First-principles data

iron gallium oxide (FeGaO3) (space group R-3, rhombohedral) / r²SCAN+U+rVV10 (remark: with a line 89% as strong at 318 cm⁻¹) / frequency of the most intense infrared-active mode: 451 cm^-1